| Crystal | Symmetry | Functional | Result |
|---|---|---|---|
| thallium rhenium chloride TlReCl6 | R-3, no. 148 | r2SCAN+rVV10 | magnetisation 0.12 T; spin polarisation at Fermi level 100 % |
| manganese niobium sulfide MnNbS4 | C2/m, no. 12 | r2SCAN+rVV10 | magnetisation 0.38 T; spin polarisation at Fermi level 35 % |
| strontium cobalt silicide SrCoSi2 | R-3m, no. 166 | DFT (r2SCAN) | magnetisation 0.14 T; spin polarisation at Fermi level -39 % |
| barium calcium nickel fluoride BaCaNiF6 | P-31c, no. 163 | r2SCAN+U | magnetisation 0.15 T |